DFT results

Within PBE0-D3(BJ)/SMD//B3LYP-D4 with 12 explicit outer waters, the aqueous equilibrium [TeF(OH)3(H2O)] + HF ⇌ [TeF2(OH)2(H2O)] + H2O (remark: not checked against measurements, and ωB97M-V/SMD's mean absolute error on binding constants is 1.8 log units) is found to have a log10 of the equilibrium constant at 25 °C of 3.8.

Within LC-ωPBE-D3(BJ)/SMD//B3LYP-D4 with no outer waters, [Zr(HPO₄)(OH)₂(H₂O)₃](aq) + H₃PO₄ ⇌ [Zr(HPO₄)(H₂PO₄)(OH)(H₂O)₄](aq) (ligand, in any protonation state: phosphate) (remark: not checked against measurements, and ωB97M-V/SMD's mean absolute error on binding constants is 8.1 log units) is found to have a log10 of the equilibrium constant at 25 °C of 8.0.

the aqueous speciation reaction [TaO(OH)₃(H₂O)₂] + CH₄N₂O = [Ta(CH₄N₂O)(OH)₅] + H₂O (ligand, in any protonation state: urea) was studied in LC-ωPBE-D3(BJ)/SMD//B3LYP-D4 with no outer waters (remark: not checked against measurements, and ωB97M-V/SMD's mean absolute error on binding constants is 8.1 log units), where its log10 of the equilibrium constant at 25 °C equals 3.0.

the aqueous speciation reaction [CrO₂(OH)₂] + H₄SiO₄ = [CrO₂(H₃SiO₄)(OH)] + H₂O (ligand, in any protonation state: silicate) was studied in ωB97M-V/SMD//B3LYP-D4 with no outer waters (remark: not checked against measurements, and ωB97M-V/SMD's mean absolute error on binding constants is 8.1 log units), where its log10 of the equilibrium constant at 25 °C equals -1.2 and its standard Gibbs energy of reaction at 25 °C equals 6.8 kJ/mol.

Within r2SCAN-D4/SMD//B3LYP-D4 with no outer waters, the aqueous equilibrium [Si(OH)4] + H4SiO4 ⇌ [Si(H3SiO4)(OH)3] + H2O (ligand, in any protonation state: silicate) (remark: not checked against measurements, and ωB97M-V/SMD's mean absolute error on binding constants is 8.1 log units) is found to have a log10 of the equilibrium constant at 25 °C of 0.5.

Within ωB97M-V/SMD//B3LYP-D4 with 12 explicit outer waters plus a DLPNO-CCSD(T) correction found without them, the aqueous equilibrium [PtCl(OH)3(H2O)2] + Cl⁻ + H⁺ ⇌ [PtCl2(OH)2(H2O)2] + H2O (remark: not checked against measurements, and ωB97M-V/SMD's mean absolute error on binding constants is 1.8 log units) is found to have a log10 of the equilibrium constant at 25 °C of 4.6.

Within PBE0-D3(BJ)/SMD//B3LYP-D4 with 12 explicit outer waters, the aqueous equilibrium [WO3(OH)]⁻ + C6H6O2 ⇌ [WO2(C6H4O2)(OH)(H2O)]⁻ (ligand, in any protonation state: catecholate) (remark: not checked against measurements, and ωB97M-V/SMD's mean absolute error on binding constants is 1.8 log units) is found to have a log10 of the equilibrium constant at 25 °C of 4.9.

the aqueous ligand exchange reaction [SiO₂(OH)₂]²⁻ + C₂H₄O₂ → [SiO₂(C₂H₃O₂)(OH)]²⁻ + H₂O (ligand, in any protonation state: acetate) was studied in LC-ωPBE-D3(BJ)/SMD//B3LYP-D4 with no outer waters (remark: not checked against measurements, and ωB97M-V/SMD's mean absolute error on binding constants is 8.1 log units), where its log10 of the equilibrium constant at 25 °C equals 0.2.

the addition of H⁺ and Cl⁻ to neutral [ReO₃Cl(H₂O)₂] in water to form [ReO₂Cl₂(OH)(H₂O)] with elimination of H₂O was studied in LC-ωPBE-D3(BJ)/SMD//B3LYP-D4 with no outer waters and a literature proton hydration energy (remark: not checked against measurements, and ωB97M-V/SMD's mean absolute error on binding constants is 8.1 log units), where its log10 of the equilibrium constant at 25 °C equals -2.7.

Within PBE0-D3(BJ)/SMD//B3LYP-D4 with 12 explicit outer waters, the aqueous equilibrium [ReO3(OH)(H2O)] + H4SiO4 ⇌ [ReO3(H3SiO4)(H2O)2] (ligand, in any protonation state: silicate) (remark: not checked against measurements, and ωB97M-V/SMD's mean absolute error on binding constants is 1.8 log units; a species may have a lower form) is found to have a log10 of the equilibrium constant at 25 °C of -2.5.

Within ωB97M-V/SMD//B3LYP-D4 with 12 explicit outer waters, the aqueous speciation reaction [Si(C₆H₅O₂)(OH)₃] + C₆H₆O₂ = [Si(C₆H₅O₂)₂(OH)₂] + H₂O (ligand, in any protonation state: catecholate) (remark: not checked against measurements, and ωB97M-V/SMD's mean absolute error on binding constants is 1.8 log units) is found to have a log10 of the equilibrium constant at 25 °C of -2.7 and a standard Gibbs energy of reaction at 25 °C of 15.5 kJ/mol.

Within ωB97M-V/C-PCM//B3LYP-D4 with no outer waters, the aqueous ligand exchange reaction [Sn(OH)₆]²⁻ + H₃PO₄ → [Sn(HPO₄)(OH)₄(H₂O)]²⁻ + H₂O (ligand, in any protonation state: phosphate) (remark: not checked against measurements, and ωB97M-V/SMD's mean absolute error on binding constants is 8.1 log units) is found to have a log10 of the equilibrium constant at 25 °C of 20.6.